First-principles data

Task: estimate the HSE06 hybrid DFT result for Sn4Ge4Se7S in P1 (remark: doubtful: it includes the strain energy of another functional's geometry).
Answer: alloy formation enthalpy from the P21/c parent compounds SnGeS2 and SnGeSe2 1.803 meV/atom

Q: What does optB88-vdW give for SnGeSeS in Pc (remark: doubtful: it includes the strain energy of another functional's geometry)?
A: The alloy formation enthalpy from the P21/c parent compounds SnGeS2 and SnGeSe2 is 7.987 meV/atom.